Formula & Symmetry & Theory & Incompressibility [GPa] \\
\hline
W2Co3Cu intermetallic & R-3m, no. 166 & SevenNet-l3i5 (machine-learned potential) & 283 \\
Ga4As3P & Cm & DFT (r2SCAN) & 76 \\
Ir3Ga & I4/mcm & PET-OMAD-S (machine-learned potential) & 288 \\
calcium lead fluoride Ca3PbF8 & Pm-3m, no. 221 & DFT (r2SCAN) & 87 \\
calcium yttrium ruthenium silicide CaYRu2Si2 & P4mm, no. 99 & PET-OMat-S (machine-learned potential) & 81 \\
TiSi3C4 & P3m1, no. 156 & DFT (PBEsol) & 205 \\
manganese cobalt antimonide MnCo5Sb & P4/mmm, no. 123 & MACE-MPA-0 (machine-learned potential) & 130 \\
TaNb6Ag intermetallic & Pm-3, no. 200 & hybrid DFT (HSE06) & 183 \\
Ca2AgAl7 intermetallic & P4mm, no. 99 & DFT (PBEsol) & 66 \\
Sn2GeSi & R3m & GFN1-xTB (tight binding) & 65 \\
Li3PSe3S & Cm, no. 8 & DFT (PBEsol) & 30 \\
Ru2GeGa & P4/mmm & DFT (PBEsol) & 231 \\